[Sr(C4H4O6)(H2O)6] (solvent: water), dodecahedral, singlet, ligand bound by 2 carboxyl O, protonated at alcohol O ×2; ligand, in any protonation state: L-tartrate / ωB97M-V/SMD//B3LYP-D4 with 12 explicit outer waters / total intrinsic atomic orbital charge on the outer waters: 0.17 e
[TeOF4(OH)]⁻ dissolved in water, octahedral coordination, spin singlet / ωB97M-V/SMD//B3LYP-D4 with 12 explicit outer waters / total intrinsic atomic orbital charge on the outer waters: -0.10 e
MoOF2(OH)3²⁻ ion in water solution, octahedrally coordinated, doublet spin state / ωB97M-V/SMD//B3LYP-D4 with 12 explicit outer waters / total intrinsic atomic orbital charge on the outer waters: -0.56 e
[Sn(C6H4O2)(OH)2(H2O)2] (solvent: water), octahedral, singlet, ligand bound by 2 phenolic O; ligand, in any protonation state: catecholate / ωB97M-V/SMD//B3LYP-D4 with 12 explicit outer waters / total intrinsic atomic orbital charge on the outer waters: 0.03 e